{"compound": "bare W(110) slab", "system": "reaction [C6H12BO2]* + MoCl5 → Cl* + [C6H12BO2]MoCl4* at a full inhibitor layer of pinacolborane (bound by HBpin → BC6H12O2* + ½ H2; 2.7 per nm²), lateral cell area: 1.48 nm²", "method": "optB88-vdW//r2SCAN+rVV10", "remark": "not checked against measurements; other bonds change too", "adsorbed-product state energy with respect to the isolated reactants [eV]": -4.15}
{"compound": "TiN(100) (clean surface)", "system": "reaction [CH3O3S]* + MoO2Cl2 → Cl* + [CH3O3S]MoO2Cl* at a full inhibitor layer of methanesulfonic acid (bound by MeSO3H → CH3SO3* + ½ H2; 5.6 per nm²), A = 1.78 nm², P = 10 Pa", "method": "transition-state theory on optB88-vdW//r2SCAN+rVV10", "remark": "not checked against measurements; from a constrained structure, not a true saddle; its electronic state is in doubt; with estimated vibrations", "kB T² d ln k/dT for the reaction from the adsorbed state at 400 °C [eV]": 4.61, "log10 of the forward rate constant from the adsorbed state (s⁻¹) at 400 °C": -23.9}
{"compound": "amorphous SiO₂ with 4.1 OH per 100 Å² of surface", "system": "reaction Mo(MeCp)(CO)2(NO) → Mo(MeCp)(CO)(NO)* + CO (Mo(MeCp)(CO)2(NO) = dicarbonyl(methylcyclopentadienyl)(nitrosyl)molybdenum) at a full inhibitor layer of bis(dimethylamino)dimethylsilane (bound by SiMe2(NMe2)2 + H* → SiC4H12N* + C2H7N; 2.1 per nm²), lateral cell area: 1.45 nm²", "method": "optB88-vdW//r2SCAN+rVV10", "remark": "not checked against measurements; an unconfirmed saddle; one patch of a glass that a learned potential made; the slab has a lower form", "ETS relative to the separated reactants [eV]": 1.25, "reaction barrier from the adsorbed state [eV]": 2.26, "transition-state destabilization by the inhibitor (positive if raised), inhibited minus uninhibited surface at their respective best sites [eV]": 0.57}
{"compound": "pristine amorphous HfO₂", "system": "tricarbonyl(trimethylenemethane)ruthenium adsorbed on a full inhibitor layer of (dimethylamino)trimethylsilane (bound by SiMe3(NMe2) → SiC3H9* + C2H6N*; 0.8 per nm²), A = 1.19 nm², P = 10 Pa", "method": "transition-state theory on rev-vdW-DF2//r2SCAN+rVV10", "remark": "not checked against measurements; one patch of a glass that a learned potential made; with estimated vibrations", "log10(equilibrium coverage) of the molecularly adsorbed species at 250 °C, as a fraction of sites and with reactions neglected": -5.9}
{"compound": "Ru(0001), with a quarter layer of O in hcp hollows (2×2)", "system": "reaction HfCl4 → HfCl3* + Cl* at a full inhibitor layer of (dimethylamino)trimethylsilane (bound by SiMe3(NMe2) → SiC3H9* + C2H6N*; 1.1 per nm²), less one molecule per cell,, 1.76 nm² cell, gas at 10 Pa", "method": "transition-state theory on optB88-vdW//r2SCAN+rVV10", "remark": "not checked against measurements; with estimated vibrations", "kB T² d ln k/dT for the reaction from the adsorbed state at 250 °C [eV]": 0.51, "log10 of the forward rate constant from the adsorbed state (s⁻¹) at 250 °C": 8.2, "lg(k_rev/s⁻¹), T = 250 °C": 10.8, "log₁₀ of the forward reaction rate per surface site (s⁻¹) at 250 °C, back reaction ignored": 4.1}
{"compound": "bare Cu(111) slab", "system": "reaction CCTBA → Co2(CO)5(C6H10)* + CO* (CCTBA = dicobalt hexacarbonyl tert-butylacetylene) at a full inhibitor layer of aniline (bound by aniline → C6H6N* + ½ H2; 5.4 per nm²), A = 1.48 nm², P = 10 Pa", "method": "transition-state theory on optB88-vdW//r2SCAN+rVV10", "remark": "not checked against measurements; a product has no bond to the surface, and might desorb; a structure isn't fully relaxed; a surface atom is drawn up, over an unknown barrier; from a constrained structure, not a true saddle; its electronic state is in doubt; with estimated vibrations", "lg(k_rev/s⁻¹), T = 250 °C": 11.6}